Computed values

## NbP (space group I41md), (110) surface, 7.0 Å film
MACE-MPA-0+D3(BJ) (machine-learned potential) results
specific surface energy: 2.67 J m-2

## ordered Ga$_{0.75}$Al$_{0.25}$P$_{0.75}$As$_{0.25}$(11$\bar{2}$0) (space group R3m, no. 160), film 9.7 angstroms in thickness
PET-OMAD-S (machine-learned potential) results
specific surface energy: 0.83 J m-2

## orthorhombic tridymite (silica) (space group C222$_{1}$, no. 20), (110) surface, film 13.1 angstroms in thickness
LDA results
remark: doubtful: it includes the strain energy of another functional's geometry
specific surface energy: 1.83 J m-2
measured: SiO2 (amorphous): mean surface energy = 0.259 J/m² (296 K, surface enthalpy, dried precipitated silica gel, heat of solution calorimetry)

## 6H-zinc sulphide(10$\bar{1}$0), film 10.9 angstroms in thickness
PBE+D4 results
remark: doubtful: it includes the strain energy of another functional's geometry
specific surface energy: 1.02 J m-2

## PdPb2 (space group I4/mcm), (101) surface, 9.1 Å film
LDA results
remark: doubtful: it includes the strain energy of another functional's geometry
specific surface energy: 0.80 J m-2

## WMoGeSi3 (space group Amm2), (010) surface, 4.6 Å film
PET-OMat-S (machine-learned potential) results
specific surface energy: 1.85 J m-2

## rock-salt scandium nitride(001) (space group Fm$\bar{3}$m, no. 225), film 20.3 angstroms in thickness
PBE results
specific surface energy: 1.17 J m-2

## RuAg$_{2}$(111) (space group Fm$\bar{3}$m, no. 225), film 7.2 angstroms in thickness
PBEsol results
remark: doubtful: it includes the strain energy of another functional's geometry
specific surface energy: 0.94 J m-2

## zinc-blende aluminum nitride(110), film 13.8 angstroms in thickness
PET-OMat-S (machine-learned potential) results
specific surface energy: 2.30 J m-2

## ordered Ga$_{0.5}$Al$_{0.5}$Sb(010) (space group Pmc2$_{1}$, no. 26), film 7.5 angstroms in thickness
SevenNet-l3i5 (machine-learned potential) results
specific surface energy: 0.45 J m-2

## Ta2NbN3 (space group P-62m), (10-10) surface, 4.5 Å film
SevenNet-0 (machine-learned potential) results
specific surface energy: 1.91 J m-2

## AgCuAl$_{2}$(11$\bar{2}$0) (space group R3m, no. 160), film 4.3 angstroms in thickness
r2SCAN results
remark: doubtful: it includes the strain energy of another functional's geometry
specific surface energy: 1.16 J m-2

## ordered Mg$_{0.5}$Cd$_{0.25}$Zn$_{0.25}$O(11$\bar{2}$0) (space group P3m1, no. 156), film 6.7 angstroms in thickness
SCAN results
remark: doubtful: it includes the strain energy of another functional's geometry
specific surface energy: 1.14 J m-2

## CoFe(11$\bar{2}$0) (space group R$\bar{3}$m, no. 166), film 6.3 angstroms in thickness
PET-OMat-S (machine-learned potential) results
specific surface energy: 2.45 J m-2

## Mn$_{3}$Ir(0001) (space group P6$_{3}$/mmc, no. 194), film 6.0 angstroms in thickness
PBE results
remark: doubtful: it includes the strain energy of another functional's geometry
specific surface energy: 2.78 J m-2

## B2 potassium chloride(110), film 13.2 angstroms in thickness
LDA results
remark: doubtful: it includes the strain energy of another functional's geometry
specific surface energy: 0.29 J m-2
measured: KCl (Fm-3m): mean surface energy = 0.11 J/m² (298 K)

## SnPbGe2 (space group R3m), (11-20) surface, 8.9 Å film
PBE+D3(BJ) results
remark: doubtful: it includes the strain energy of another functional's geometry
specific surface energy: 0.69 J m-2

## MgZn2Te3 (space group P3m1), (11-20) surface, 4.4 Å film
vdW-DF-cx results
remark: doubtful: it includes the strain energy of another functional's geometry
specific surface energy: 0.41 J m-2

## ferroelectric sodium nitrite(110), film 9.1 angstroms in thickness
revTPSS results
remark: doubtful: it includes the strain energy of another functional's geometry
specific surface energy: 0.08 J m-2

## PbAs$_{2}$O$_{6}$(11$\bar{2}$0) (space group P$\bar{3}$1m, no. 162), film 10.0 angstroms in thickness
PBE results
specific surface energy: 0.53 J m-2

## In2Te2S (space group Cm), (010) surface, 8.5 Å film
PBE results
specific surface energy: 0.16 J m-2

## Pb2CGe (space group R3m), (11-20) surface, 4.0 Å film
SevenNet-l3i5 (machine-learned potential) results
specific surface energy: 0.41 J m-2

## zirconium nitride (ZrN) (space group P6$_{3}$/mmc, no. 194), (10$\bar{1}$0) surface, film 13.8 angstroms in thickness
PBE results
specific surface energy: 2.04 J m-2

## In$_{3}$AsSb$_{2}$(010) (space group Imm2, no. 44), film 6.9 angstroms in thickness
MACE-MPA-0 (machine-learned potential) results
specific surface energy: 0.38 J m-2